{"compound": "BaLaNO", "space_group": "R3m, No. 160", "method": "DFT (PBEsol)", "cell volume per atom [Å³/atom]": 19.4}
{"compound": "Ti-Bi compound Ti₂Bi", "space_group": "I4/mmm, No. 139", "method": "PET-OMat-S (machine-learned potential)", "cell volume per atom [Å³/atom]": 20.7}